PaYCs2S4 (P2/m, #10) by r2SCAN+rVV10 -> Cs 5p electron count per atom (filled states) 5.9, E_F-referenced center of mass of the occupied Cs 5p partial DOS -10.50 eV, Y 4d electron count per atom (filled states) 1.8, Pa 6d electron count per atom (filled states) 2.5, Pa 5f electron count per atom (filled states) 1.8, E_F-referenced center of mass of the occupied Pa 5f partial DOS -1.17 eV
ZnCo2Nb2 (P4/mbm, #127) by DFT (r2SCAN) -> Nb 4d electron count per atom (filled states) 4.5, E_F-referenced center of mass of the occupied Nb 4d partial DOS -2.65 eV, Co 3d electron count per atom (filled states) 7.8, E_F-referenced center of mass of the occupied Co 3d partial DOS -2.28 eV, Zn 3d electron count per atom (filled states) 9.9, E_F-referenced center of mass of the occupied Zn 3d partial DOS -7.20 eV
Zn8PtIr2 (Cmmm, #65) by DFT (r2SCAN) -> Ir 5d electron count per atom (filled states) 8.6, E_F-referenced center of mass of the occupied Ir 5d partial DOS -2.87 eV, Pt 5d electron count per atom (filled states) 9.4, E_F-referenced center of mass of the occupied Pt 5d partial DOS -3.57 eV, Zn 3d electron count per atom (filled states) 10, E_F-referenced center of mass of the occupied Zn 3d partial DOS -7.48 eV
NpOCl4 (I4/m, #87) by r2SCAN+rVV10 -> Cl 3p electron count per atom (filled states) 5.1, normalized first moment of the occupied Cl 3p projected density of states about the VBM -1.22 eV
PdPtAgSb (F-43m) by DFT (r2SCAN) -> Pd 4d electron count per atom (filled states) 9.5, E_F-referenced center of mass of the occupied Pd 4d partial DOS -2.90 eV, Pt 5d electron count per atom (filled states) 9.2, E_F-referenced center of mass of the occupied Pt 5d partial DOS -3.15 eV, Ag 4d electron count per atom (filled states) 9.8, E_F-referenced center of mass of the occupied Ag 4d partial DOS -4.76 eV
InLaTeO6 (P-31c, #163) by DFT (r2SCAN) -> O 2p electron count per atom (filled states) 4.9, normalized first moment of the occupied O 2p projected density of states about the VBM -1.92 eV
Ba2SeS6 (P-1) by r2SCAN+rVV10 -> Ba 5p electron count per atom (filled states) 6.0, normalized first moment of the occupied Ba 5p projected density of states about the VBM -12.90 eV, Se 4p electron count per atom (filled states) 4.6, normalized first moment of the occupied Se 4p projected density of states about the VBM -2.15 eV, S 3p electron count per atom (filled states) 4.4, normalized first moment of the occupied S 3p projected density of states about the VBM -3.59 eV
CoCa3C4 (C2/m, #12) by DFT (r2SCAN) -> Co 3d electron count per atom (filled states) 8.0, E_F-referenced center of mass of the occupied Co 3d partial DOS -1.77 eV, C 2p electron count per atom (filled states) 3.5, E_F-referenced center of mass of the occupied C 2p partial DOS -4.87 eV
Sn2AlAuBa (I4mm, #107) by DFT (r2SCAN) -> Sn 5s electron count per atom (filled states) 1.6, E_F-referenced center of mass of the occupied Sn 5s partial DOS -7.12 eV, Sn 5p electron count per atom (filled states) 2.9, E_F-referenced center of mass of the occupied Sn 5p partial DOS -2.91 eV
BaNiHfS3 (P21/m) by DFT (r2SCAN) -> Ba 5p electron count per atom (filled states) 6.0, E_F-referenced center of mass of the occupied Ba 5p partial DOS -14.11 eV, Ni 3d electron count per atom (filled states) 8.9, E_F-referenced center of mass of the occupied Ni 3d partial DOS -1.73 eV, Hf 5d electron count per atom (filled states) 2.9, S 3p electron count per atom (filled states) 4.9
Au3Rb3Sb2 (R-3m, #166) by r2SCAN+rVV10 -> Sb 5p electron count per atom (filled states) 4.2, normalized first moment of the occupied Sb 5p projected density of states about the VBM -1.69 eV
Nb3Hf (Cmcm, #63) by DFT (r2SCAN) -> Hf 5d electron count per atom (filled states) 2.9, E_F-referenced center of mass of the occupied Hf 5d partial DOS -1.62 eV, Nb 4d electron count per atom (filled states) 4.3, E_F-referenced center of mass of the occupied Nb 4d partial DOS -1.63 eV
Ti3La6O5Se9 (C2/m, #12) by DFT (r2SCAN) -> O 2p electron count per atom (filled states) 4.8, E_F-referenced center of mass of the occupied O 2p partial DOS -4.82 eV, Se 4p electron count per atom (filled states) 4.6, E_F-referenced center of mass of the occupied Se 4p partial DOS -3.01 eV
Zr2C (P-3m1) by DFT (r2SCAN) -> Zr 4d electron count per atom (filled states) 2.9, E_F-referenced center of mass of the occupied Zr 4d partial DOS -2.29 eV, C 2p electron count per atom (filled states) 3.3, E_F-referenced center of mass of the occupied C 2p partial DOS -3.36 eV
Mo4InO6 (P4/mbm, #127) by r2SCAN+U -> O 2p electron count per atom (filled states) 4.9, E_F-referenced center of mass of the occupied O 2p partial DOS -4.96 eV
BaAuZn2Al (Imm2) by DFT (r2SCAN) -> Ba 5p electron count per atom (filled states) 6.0, E_F-referenced center of mass of the occupied Ba 5p partial DOS -13.52 eV, Au 5d electron count per atom (filled states) 9.7, E_F-referenced center of mass of the occupied Au 5d partial DOS -4.95 eV, Zn 3d electron count per atom (filled states) 10, E_F-referenced center of mass of the occupied Zn 3d partial DOS -7.42 eV
La6Pt2N (P21/c) by DFT (r2SCAN) -> N 2p electron count per atom (filled states) 3.9, E_F-referenced center of mass of the occupied N 2p partial DOS -3.19 eV
Ni4Fe2Ca3 (C2/m, #12) by DFT (r2SCAN) -> Fe 3d electron count per atom (filled states) 6.7, E_F-referenced center of mass of the occupied Fe 3d partial DOS -2.95 eV, Ni 3d electron count per atom (filled states) 9.0, E_F-referenced center of mass of the occupied Ni 3d partial DOS -1.96 eV
ScSr2TlO5 (Ima2, #46) by DFT (r2SCAN) -> Tl 6s electron count per atom (filled states) 0.9, normalized first moment of the occupied Tl 6s projected density of states about the VBM -5.49 eV, Tl 6p electron count per atom (filled states) 0.8, normalized first moment of the occupied Tl 6p projected density of states about the VBM -2.73 eV, Sc 3d electron count per atom (filled states) 1.3, normalized first moment of the occupied Sc 3d projected density of states about the VBM -2.29 eV
Mn2Bi3O7 (P2_1, #4) by r2SCAN+U -> Bi 6s electron count per atom (filled states) 1.7, normalized first moment of the occupied Bi 6s projected density of states about the VBM -8.88 eV, Bi 6p electron count per atom (filled states) 1.4, normalized first moment of the occupied Bi 6p projected density of states about the VBM -4.03 eV, Mn 3d electron count per atom (filled states) 5.0, normalized first moment of the occupied Mn 3d projected density of states about the VBM -2.99 eV
CsIrP4O12 (P21) by DFT (r2SCAN) -> O 2p electron count per atom (filled states) 4.8, normalized first moment of the occupied O 2p projected density of states about the VBM -4.92 eV
Ag10In3 (P63/m) by DFT (r2SCAN) -> Ag 4d electron count per atom (filled states) 9.8, E_F-referenced center of mass of the occupied Ag 4d partial DOS -5.04 eV, In 5s electron count per atom (filled states) 1.4, E_F-referenced center of mass of the occupied In 5s partial DOS -5.90 eV, In 5p electron count per atom (filled states) 2.6, E_F-referenced center of mass of the occupied In 5p partial DOS -3.21 eV
Fe4NbTi3 (P4/mmm, #123) by DFT (r2SCAN) -> Ti 3d electron count per atom (filled states) 2.9, E_F-referenced center of mass of the occupied Ti 3d partial DOS -1.94 eV, Nb 4d electron count per atom (filled states) 4.3, E_F-referenced center of mass of the occupied Nb 4d partial DOS -2.69 eV, Fe 3d electron count per atom (filled states) 6.9, E_F-referenced center of mass of the occupied Fe 3d partial DOS -2.11 eV
δ′-SrSiO3 by DFT (r2SCAN) -> Si 3p electron count per atom (filled states) 0.9, normalized first moment of the occupied Si 3p projected density of states about the VBM -4.00 eV, O 2p electron count per atom (filled states) 5.2, normalized first moment of the occupied O 2p projected density of states about the VBM -2.17 eV